Calculated properties

crystal; space group; method; K0 [GPa]
Mg2CdHgZn2Te6; C2; PET-OMat-S (machine-learned potential); 37
orthorhombic Zn3Mg3Ni4Sr2; Cmmm; HSE06 hybrid DFT; 62